crystal, symmetry, method, remark, "energy of mixing ΔE_mix (reference states: Sr3SeTe2 and Sr3SeS2, both in space group P-3m1) [meV/atom]"
Sr6Se2TeS3, Cm, r²SCAN+SOC, doubtful: it includes the strain energy of another functional's geometry, 22.82